First-principles data

[ωB97X-D3(BJ)] transition state for the gas-phase ligand-exchange reaction MoBr4 + SiH2Cl2 → MoHBr3 + SiHBrCl2, triplet PES: breaking molybdenum–bromine bond distance = 2.45 Å, breaking-bond Mo-Br MBO = 0.81, breaking silicon–hydrogen bond distance = 1.61 Å, breaking-bond Si-H MBO = 0.49, forming Mo–H bond length = 1.81 Å, Mayer bond order of the forming Mo-H bond = 0.40